crystal & space group & case & theory & volume [Å³/atom] \\
\hline
NiCdO4 & Imma & at 9 GPa & DFT (PBEsol) & 12.0 \\